Formula  Space group  Case  Functional  Remark  Result
amorphous In-Ga-Zn oxide (In:Ga:Zn = 2:1:2)  -  O atom (bonded to 2 Ga and 2 Zn; 3.99 Å from the defect) at interstitial H (charge -1; as H on metal; nearest metals Zn at 1.6 Å, In at 1.9 Å, Ga at 3.4 Å, Zn at 3.5 Å and Zn at 3.5 Å)  HSE06 on r2SCAN geometries  such values missed their lab check; a learned potential made the glass; usually not the lowest form at this charge; the sign means little, as η is near 1  quadrupole coupling C_Q of ¹⁷O -3.20 MHz
bare RuAl(110)  -  C atom (bonded to 3 C and Ru; C-C 1.43 to 1.52 Å, C-Ru 2.23 Å) of intact adsorbed (2,4-dimethylpentadienyl)(ethylcyclopentadienyl)ruthenium, coverage 1.00 per nm²  r2SCAN ΔSCF on r2SCAN+rVV10 geometries  not checked against measurements; partly dissociated, with a bond stretched by over 18%  core-level C 1s binding-energy shift (relative to C bonded to 3 C and Ru in gaseous Ru(EtCp)(dmpd), 1.43, 1.43, 1.50 and 2.15 Å from its heavy neighbours, after adding the adsorbate-free surface's work function) -1.21 eV; initial-state part of the C 1s shift (relative to C bonded to 3 C and Ru in gaseous Ru(EtCp)(dmpd), 1.43, 1.43, 1.50 and 2.15 Å from its heavy neighbours, after adding the adsorbate-free surface's work function) 1.29 eV; final-state (screening) part of the C 1s shift (relative to C bonded to 3 C and Ru in gaseous Ru(EtCp)(dmpd), 1.43, 1.43, 1.50 and 2.15 Å from its heavy neighbours, after adding the adsorbate-free surface's work function) -2.50 eV
freestanding (011)-oriented Hf₀.₅Zr₀.₅O₂ thin film 8 cation layers thick, cut from the ferroelectric orthorhombic Pca2_1 phase  -  polar axis c, Hf and Zr in alternate planes, at -3% biaxial strain, bare  PBEsol on r2SCAN+rVV10 geometries  not checked against measurements; it may have no barrier to the lower form; only metastable  vacuum level at the polarization's positive face minus that at its negative face -1.20 eV
monolayer CdCl₂ on monolayer HfSe₂ in antiparallel AbC BaC stacking  -  sites lettered from the bottom, anions in capitals, strained to a common lattice  rev-vdW-DF2  not checked against measurements; sensitive to the choice of valence shells  energy relative to AbC AcB stacking 8.11 meV per unit cell; interlayer spacing between the facing atomic planes 3.109 Å
non-crystalline In–Ga–Zn oxide with [In]:[Ga]:[Zn] = 4:1:1  -  In atom (bonded to 6 O at 2.08 to 2.27 Å), defect-free, quenched sample 6  r2SCAN with semicore states  such values missed their lab check, which had only other elements; a learned potential made the glass  quadrupole coupling C_Q of ¹¹⁵In -115 MHz
bare ruthenium (0001) substrate  -  band of the skeletal bend at C bonded to O and W (mixed with the skeletal bend at C bonded to O, two Ru and W; skeletal bend at W bonded to five C and four Ru; the lower in wavenumber of 2 such; 2 modes per cell) at the reacting site before the step W(CO)5* → W(CO)4* + CO* (earlier: W(CO)6 dissociates at its bond to CO), 1.0 nm² cell  r2SCAN+rVV10  -  share of the named motion in the band 31 %
ZrCl₄ adsorbed on fluorinated wurtzite ZnO(0001), with 5.6 bridging F per nm²  -  coverage 0.92 per nm², reacted: split into ZrFCl3 (with F from the surface, on F and Zn) and Cl (on Zn), 1 Zr-Cl bond opened  HSE06-D3//r2SCAN+rVV10  not checked against measurements; the slab has an unscreened polarization field; other products may be lower  reactive adsorption energy from the gas (negative if exothermic) -3.19 eV
α-quartz SiO₂(10-10) with 7.6 vicinal silanols per 100 Å²  -  etch step (*O)2SiF2 + HCl(g) → (*O)SiClF2 + *OH (HCl breaking the Si-O back bond; once the site has reacted with 1 HF), 1.31 nm² cell  transition-state theory on HSE06-D3(BJ)//r2SCAN+rVV10 with a ωB97M-V cluster correction  r2SCAN+rVV10 missed its lab check on barriers  log10 of the rate of crossing the barrier in s⁻¹ (from the gas at 1 Torr, per free site, 25 °C) -19.9; log10 of the rate of crossing the barrier in s⁻¹ (from the gas at 1 Torr, per free site, 250 °C) -10.5; log10 of the rate of crossing the barrier in s⁻¹ (from the gas at 1 Torr, per free site, 600 °C) -5.5; log10 of the rate constant of crossing the barrier in s⁻¹ (from the adsorbed state, 25 °C) -15.7; log10 of the rate constant of crossing the barrier in s⁻¹ (from the adsorbed state, 250 °C) -4.0; log10 of the rate constant of crossing the barrier in s⁻¹ (from the adsorbed state, 600 °C) 2.3
zinc-blende aluminum monophosphide  -  scandium-for-aluminum substitution, with the pure elements as reservoirs  r2SCAN with HSE06 band edges  not checked against measurements  formation energy with Fermi level in mid gap -0.31 eV; most stable charge with Fermi level in mid gap 0.00 e
hafnium dioxide  No. 29  polar orthorhombic structure, axes b < c < a, in shear on (110) along [001], other stresses relaxed  DFT (PBEsol)  not checked against measurements; the functionals may not fail in the same way  engineering shear strain at the peak stress 9.6 %
ruthenium monosilicide  No. 221  Y solute, rich limits set by the pure elements or spontaneous vacancies, ignoring other compounds  RPBE on r2SCAN geometries  the same calculation in r2SCAN missed its lab check; may not be converged with the cell's size; this route is in doubt  equilibrium activation energy of diffusion by Ru vacancies, from its most stable site (Ru-rich) 5.72 eV; equilibrium activation energy of diffusion by Ru vacancies, from its most stable site (Si-rich) 4.31 eV
aluminium nitride  -  technetium-for-aluminum substitution, net spin 1 μB at charge +1 and 0 μB at charge 0  HSE06 hybrid DFT  -  transition level above valence band (+1/0) 2.84 eV; transition level below conduction band (+1/0) 2.75 eV